| Formula | Space group | Method | Lowest ω_opt(Γ) (< 0 if imaginary) [cm-1] |
|---|---|---|---|
| K2O | P42/mnm | N12 | 16.13 |